Calculated properties

[SOGGA] rhombohedral GaAl2BAs4 [R3m], neutral Al vacancy (site 1 of 2), cell size N_atoms = 32 (remark: doubtful: the moment doesn't fit the electron count, so bands are partly filled on this k-mesh): net spin magnetization integrated over the cell = 0.832 Bohr magnetons, maximum site-projected spin moment = 0.216 Bohr magnetons
[r2SCAN meta-GGA] trigonal Cd6Zn2S2AsSe5 [P3m1], distant dopant pair (remark: doubtful: the moment doesn't fit the electron count, so bands are partly filled on this k-mesh): net spin magnetization integrated over the cell = 1.556 Bohr magnetons, maximum site-projected spin moment = 0.281 Bohr magnetons
[HISS] tetragonal Al3NP2 [P-4m2], Si-on-P substitution (site 3 of 3), 1 out of 16 (remark: doubtful): net spin magnetization integrated over the cell = 1 Bohr magnetons
[rVV10] rhombohedral BaPb2I6 [R-3m], neutral I on the Pb site, cell size N_atoms = 36: net spin magnetization integrated over the cell = 1 Bohr magnetons, maximum site-projected spin moment = 0.357 Bohr magnetons
[r2SCAN meta-GGA] monoclinic Cu2NiSnO4 [P2/m], neutral interstitial O, cell size N_atoms = 32: net spin magnetization integrated over the cell = 10 Bohr magnetons, maximum site-projected spin moment = 1.665 Bohr magnetons
[r2SCAN meta-GGA] tetragonal MnFe2Al [I4/mmm], Zn-on-Al substitution, 1 out of 8 (remark: doubtful: the moment doesn't fit the electron count, so bands are partly filled on this k-mesh): net spin magnetization integrated over the cell = 19.81 Bohr magnetons, maximum site-projected spin moment = 3.376 Bohr magnetons
[DFT (PBEsol)] Cd2Mn3O8 [C2/m], N substituting for O (site 1 of 3), 1 in 16 (remark: not the ground state): net spin magnetization integrated over the cell = 17 Bohr magnetons, maximum site-projected spin moment = 2.550 Bohr magnetons
[r2SCAN+D3(BJ)] monoclinic ordered Sc0.5Al0.5N [Pm], neutral Al vacancy (site 4 of 4), cell size N_atoms = 32: net spin magnetization integrated over the cell = 3 Bohr magnetons, maximum site-projected spin moment = 0.593 Bohr magnetons
[mBEEF] tetragonal Rb2SeF4Br2 [I4/mmm], Ba-on-Rb substitution, 1 out of 8 (remark: doubtful): net spin magnetization integrated over the cell = 0.333 Bohr magnetons, maximum site-projected spin moment = 0.050 Bohr magnetons
[WC] orthorhombic In3Al2P2As3 [Imm2], neutral interstitial As, cell size N_atoms = 30 (remark: doubtful): net spin magnetization integrated over the cell = 0.475 Bohr magnetons, maximum site-projected spin moment = 0.122 Bohr magnetons
[mBEEF] orthorhombic K5AgO2Cl2 [Cmmm], neutral K vacancy (14-fold site), cell size N_atoms = 30: net spin magnetization integrated over the cell = 1 Bohr magnetons, maximum site-projected spin moment = 0.188 Bohr magnetons
[r2SCAN meta-GGA] orthorhombic Ni3AgCu4 [Pmm2], Cd-on-Ag substitution, 1 out of 4 (remark: doubtful): net spin magnetization integrated over the cell = 3.872 Bohr magnetons
[r2SCAN+rVV10] VPt3S4Se4, In substituting for Pt (next to 3 S and 3 Se) in a sheet, 1 in 9: net spin magnetization integrated over the cell = 2 Bohr magnetons, maximum site-projected spin moment = 1.085 Bohr magnetons
[r2SCAN meta-GGA] YScO3 [Imma], Ba substituting for Y, 1 in 6: net spin magnetization integrated over the cell = 1 Bohr magnetons, maximum site-projected spin moment = 0.640 Bohr magnetons
[r2SCAN+rVV10] cubic Fe3Ge [Pm-3m], Ru-on-Fe substitution, 1 out of 24 (remark: doubtful): net spin magnetization integrated over the cell = 60.57 Bohr magnetons
[HISS] Ti6Ga2C [Fm-3m], Si substituting for Ga, 1 in 8 (remark: doubtful): net spin magnetization integrated over the cell = 12.56 Bohr magnetons
[SOGGA] trigonal In2NP [P3m1], Sn-on-P substitution (site 3 of 4), 25% Sn-doped (remark: doubtful): net spin magnetization integrated over the cell = 0.166 Bohr magnetons, maximum site-projected spin moment = 0.054 Bohr magnetons
[r2SCAN+D3(BJ)-ATM] pyrochlore-type La2Zr2O7, Au-on-Zr substitution, 1 out of 8: net spin magnetization integrated over the cell = 1 Bohr magnetons, maximum site-projected spin moment = 0.364 Bohr magnetons
[r2SCAN+D3(BJ)] Na2BiInSe4 [P2/m], neutral Na vacancy (site 2 of 2), 32-atom cell (remark: doubtful: the moment doesn't fit the electron count, so bands are partly filled on this k-mesh): net spin magnetization integrated over the cell = 0.500 Bohr magnetons, maximum site-projected spin moment = 0.040 Bohr magnetons
[r2SCAN+D3(BJ)] Ba3HfTi2O9 [P-3m1], Ga substituting for Ti, 1 in 6 (remark: doubtful): net spin magnetization integrated over the cell = 1 Bohr magnetons
[r2SCAN+D3(BJ)-ATM] Cd2SeTe [Pmm2], Bi substituting for Se (site 2 of 3), 1 in 6 (remark: doubtful): net spin magnetization integrated over the cell = 0.333 Bohr magnetons, maximum site-projected spin moment = 0.101 Bohr magnetons
[r2SCAN meta-GGA] zinc-blende HgSe, Cr-on-Hg substitution, 1 out of 16: net spin magnetization integrated over the cell = 3.926 Bohr magnetons, maximum site-projected spin moment = 3.556 Bohr magnetons
[r2SCAN meta-GGA] rhombohedral CdCoC2O6 [R-3], S-on-O substitution, 1 out of 24: net spin magnetization integrated over the cell = 12 Bohr magnetons, maximum site-projected spin moment = 2.671 Bohr magnetons
[DFT-LDA] ZrS2, vanadium-on-Zr substitution in a sheet, 25% V-doped: net spin magnetization integrated over the cell = 1 Bohr magnetons, maximum site-projected spin moment = 1.179 Bohr magnetons